Calculated properties

Q: What does RPBE give for CuAu3 [Pm-3m] (remark: doubtful)?
A: The D(E) averaged from about 0.2 eV below to about 0.2 eV above E_F is 0.349 states/eV per atom and the ⟨v_F⟩ is 8.782 10⁵ m/s.

Q: What does PBE give for orthorhombic CdAg2 [Immm] (-1.2% (001) biaxial strain)?
A: The D(E) averaged from about 0.2 eV below to about 0.2 eV above E_F is 0.306 states/eV per atom and the mean in-plane normal stress in the tension-positive convention is -1.248 GPa.

Task: estimate the LAK result for rhombohedral TaVC2 [R-3m].
Answer: D(E) averaged from about 0.2 eV below to about 0.2 eV above E_F 0.391 states/eV per atom and ⟨v_F⟩ 5.073 10⁵ m/s

Q: What does PBEsol give for Cd2LaTaN4 [I-4m2]?
A: The D(E) averaged from about 0.2 eV below to about 0.2 eV above E_F is 0.067 states/eV per atom.